Computed values

Compound  Case  Method  Remark  Result
V_O defect in the interface region of GeO2 on Ge(001)  2.7 Å from interface 1 in a-GeO2, coordinated by 2 Ge  hybrid DFT (HSE06)  one site in one model; the carrier is trapped on other atoms nearby; its rebonding leaves an atom further out short of a bond; a charge may be bound only by the small cell  net spin moment (charge state -1) 1 μB; shortest distance across the vacancy, Ge-Ge (charge state -1) 4.99 Å; largest Hirshfeld spin of one atom, on Ge (charge state -1) 0.50 μB
an As vacancy near the interface of pseudomorphic Al0.25Ga0.75As on GaAs(001)  0.7 Å into the GaAs from interface 1, at a site bonded to 4 Ga  hybrid DFT (HSE06)  one site in one model  net spin moment (charge state 0) 1 μB; shortest distance across the vacancy, Ga-Ga (charge state 0) 2.88 Å; largest Hirshfeld spin of one atom, on Ga (charge state 0) 0.32 μB
C interstitial near the Al2O3/4H-SiC(0001) interface  amorphous Al2O3 on 4H-SiC(000-1) (C face), interface no. 2, 1.7 Å from the interface into the Al2O3, coordinated by 1 Al + 2 O at q = 0 and by 2 Al + 1 O at q = -4  hybrid DFT (HSE06)  one site in one model; involves a charge that breaks a bond of the interface's own; the defect moves or rebonds away from this site  net spin moment (charge state -4) 0.00 μB; length of the C atom's shortest bond, to O (charge state -4) 1.288 Å; intrinsic atomic orbital (IAO) charge of the C atom (charge state -4) -0.16 e
interstitial-type O defect near the boundary of non-crystalline ZrO2 on non-crystalline Al2O3  5.3 Å into amorphous ZrO2 from interface 1, bonded to 1 O + 2 Zr at charge +2 and to 3 Zr at charge -2  hybrid DFT (HSE06)  one site in one model  net spin moment (charge state +1) 1 μB; length of the O atom's shortest bond, to O (charge state +1) 1.289 Å; intrinsic atomic orbital (IAO) charge of the O atom (charge state +1) -0.21 e; largest Hirshfeld spin of one atom, on O (charge state +1) 0.47 μB
Si replacing Al near the interface of an amorphous Al2O3 layer on amorphous InGaZnO4  0.9 Å from interface 1 in a-Al2O3, coordinated by 4 O  hybrid DFT (HSE06)  one site in one model  net spin moment (charge state +1) 0.00 μB; length of the Si atom's shortest bond, to O (charge state +1) 1.646 Å; intrinsic atomic orbital (IAO) charge of the Si atom (charge state +1) 1.79 e
F-decorated V_As near the interface between Al2O3 and cation-terminated In0.5Ga0.5As(001)  2.0 Å beneath interface 1 in In0.5Ga0.5As, upper cation-terminated (001) In0.5Ga0.5As–Al2O3 interface  hybrid DFT (HSE06)  one site in one model  net spin moment (charge state -2) 0.00 μB; length of the F atom's shortest bond, to Ga (charge state -2) 1.847 Å; intrinsic atomic orbital (IAO) charge of the F atom (charge state -2) -0.52 e
interstitial O near the interface of Al2O3 on Al0.25Ga0.75N(0001)  5.9 Å into the Al0.25Ga0.75N from interface 1, the Ga face, (0001), of Al0.25Ga0.75N against Al2O3, bonded to 1 Al + 3 Ga at charge +2, bonded to 1 Al + 2 Ga at charge -2  hybrid DFT (HSE06)  one site in one model; the defect moves or rebonds away from this site  net spin moment (charge state +2) 2 μB; length of the O atom's shortest bond, to Al (charge state +2) 1.898 Å; intrinsic atomic orbital (IAO) charge of the O atom (charge state +2) -0.74 e; largest Hirshfeld spin of one atom, on N (charge state +2) 0.79 μB
Ga replacing Hf near the interface of an amorphous HfO2 layer on amorphous InGaZnO4  1.7 Å from interface 2 in a-HfO2, coordinated by 6 O  hybrid DFT (HSE06)  one site in one model  net spin moment (charge state +1) 0.00 μB; length of the Ga atom's shortest bond, to O (charge state +1) 1.880 Å; intrinsic atomic orbital (IAO) charge of the Ga atom (charge state +1) 1.02 e
interstitial Si near the interface of Si4O5N2 on Si(001)  depth 0.3 Å in amorphous Si4O5N2 measured from interface 1, bonds to 1 N and 3 Si in the +2 charge state and to 1 O and 2 Si in the -2 state  hybrid DFT (HSE06)  one site in one model; the defect moves or rebonds away from this site  net spin moment (charge state +1) 1 μB; length of the Si atom's shortest bond, to H (charge state +1) 1.534 Å; intrinsic atomic orbital (IAO) charge of the Si atom (charge state +1) 0.49 e; largest Hirshfeld spin of one atom, on Si (charge state +1) 0.43 μB
one C atom on free-standing graphene with a divacancy  at its landing site  HSE06-D3(BJ) on r2SCAN+rVV10 geometries  bonds of the sheet break open  net spin moment 2 μB
W on Hf's site near the interface of amorphous HfO2 on monolayer WSe2  1.8 Å into the amorphous HfO2 from interface 1, at a site bonded to 5 O  HSE06+D3(BJ)  one site in one model  net spin moment (charge state +1) 1 μB; length of the W atom's shortest bond, to O (charge state +1) 1.821 Å; intrinsic atomic orbital (IAO) charge of the W atom (charge state +1) 1.79 e; largest Hirshfeld spin of one atom, on W (charge state +1) 0.76 μB
C vacancy with added 2 H near the interface of nitrided SiO2 on the polar faces of 4H-SiC  depth 3.8 Å into 4H-SiC measured from interface 1, the (0001) Si face of 4H-SiC facing nitrided SiO2  hybrid DFT (HSE06)  one site in one model  net spin moment (charge state -2) 0.00 μB
O-deficient site (V_O) with added H close to the a-La2O3/a-HfO2 interface  distance from interface 1 into the amorphous HfO2: 0.5 Å  hybrid DFT (HSE06)  one site in one model  net spin moment (charge state 0) 1 μB; length of the H atom's shortest bond, to Hf (charge state 0) 2.047 Å; intrinsic atomic orbital (IAO) charge of the H atom (charge state 0) -0.27 e; largest Hirshfeld spin of one atom, on Hf (charge state 0) 0.40 μB
S on N's site with added H near the interface of Si3N4 on the polar faces of GaN  3.9 Å into the GaN from interface 1, the Ga face, (0001), of GaN against Si3N4  hybrid DFT (HSE06)  one site in one model  net spin moment (charge state +2) 0.00 μB
Ga replacing Al near the interface of an amorphous Al2O3 layer on amorphous In3GaZn2O8  0.5 Å from interface 1 in a-Al2O3, coordinated by 4 O  hybrid DFT (HSE06)  one site in one model  net spin moment (charge state 0) 0.00 μB; length of the Ga atom's shortest bond, to O (charge state 0) 1.813 Å; intrinsic atomic orbital (IAO) charge of the Ga atom (charge state 0) 1.14 e
near-interface O vacancy complexed with 2 H atoms at a-Al2O3/β-Ga2O3(-201)  distance from interface 1 into the amorphous Al2O3: 3.1 Å  hybrid DFT (HSE06)  one site in one model; its depth differs with its charge  net spin moment (charge state +3) 1 μB; largest Hirshfeld spin of one atom, on H (charge state +3) 0.32 μB
Te at the Se site of a free-standing 2H-phase Janus WSSe monolayer  -  hybrid DFT (HSE06)  such sites, shapes and spins missed their lab check  net spin moment (charge 0) 0.0 μB; distance from the Te atom to its nearest neighbour, W (charge 0) 2.70 Å; Bader charge of the Te atom (charge 0) -0.24 e
Si vacancy with added 4 H near the interface of HfSiO4 on Si(001)  3.1 Å into the silicon from its upper (001) interface with HfSiO4 (interface 1)  hybrid DFT (HSE06)  one site in one model  net spin moment (charge state 0) 0.00 μB
interstitial O near the interface of Al2O3 on GaN(0001)  2.2 Å into the GaN from interface 1, the Ga face, (0001), of GaN against Al2O3, bonded to 4 Ga at charge +2, bonded to 3 Ga at charge -2  hybrid DFT (HSE06)  one site in one model; the defect moves or rebonds away from this site; its depth differs with its charge  net spin moment (charge state +1) 1 μB; length of the O atom's shortest bond, to Ga (charge state +1) 2.012 Å; intrinsic atomic orbital (IAO) charge of the O atom (charge state +1) -0.69 e; largest Hirshfeld spin of one atom, on N (charge state +1) 0.72 μB
O vacancy with added 2 F near the interface of SiO2 on Si(001) (model 2)  distance from interface 1 into the amorphous SiO2: 5.2 Å  hybrid DFT (HSE06)  one site in one model  net spin moment (charge state 0) 0.00 μB
V_O defect in the vicinity of the interface between Al2O3 and the In-terminated (001) surface of InP  0.7 Å into the amorphous Al2O3 from interface 2, the lower cation-terminated (001) face of InP against Al2O3, at a site bonded to 2 Al + 1 In  hybrid DFT (HSE06)  one site in one model  net spin moment (charge state +1) 1 μB; shortest distance across the vacancy, Al-In (charge state +1) 3.10 Å; largest Hirshfeld spin of one atom, on Al (charge state +1) 0.28 μB
a Si dangling bond (backed by three Si) with B in place of the Si near the interface of Al2O3 on Si(001)  0.9 Å into the Si from interface 1, the upper (001) face of Si against Al2O3  hybrid DFT (HSE06)  one site in one model  net spin moment (charge state -1) 1 μB; length of the B atom's shortest bond, to Si (charge state -1) 2.002 Å; intrinsic atomic orbital (IAO) charge of the B atom (charge state -1) -0.74 e; largest Hirshfeld spin of one atom, on B (charge state -1) 0.37 μB
near-interfacial V_O in an amorphous La2O3/SiO2 bilayer, both layers amorphous  5.8 Å from interface 2 in a-La2O3, coordinated by 3 La  hybrid DFT (HSE06)  one site in one model  net spin moment (charge state 0) 0.00 μB; shortest distance across the vacancy, La-La (charge state 0) 3.60 Å; largest Hirshfeld spin of one atom, on La (charge state 0) -0.20 μB
one Br atom on free-standing pristine monolayer 1H-WS2  where it lands  RPBE-D3(0) on r2SCAN+rVV10 geometries  -  net spin moment 1 μB